{"compound": "melt-quenched amorphous InGaZnO₄ (quench rate 3 K/ps)", "system": "O atom (bonded to 1 In, 1 Ga and 2 Zn; 2.25 Å from the defect) at interstitial H (charge -1; as H on metal; nearest metals Zn at 1.6 Å, Ga at 2.0 Å, Zn at 2.2 Å, Zn at 2.8 Å and Ga at 2.9 Å)", "method": "r²SCAN", "remark": "not checked against measurements; a learned potential made the glass; usually not the lowest form at this charge; without the cell's charged background, about 0.2 eV higher per unit of positive charge; with the core hole its sign may differ", "initial-state O 1s core-level binding energy shift relative to the O average in the defect-free film [eV]": 0.51, "initial-state chemical shift of the O 1s XPS binding energy from the same atom's defect-free value [eV]": -0.12}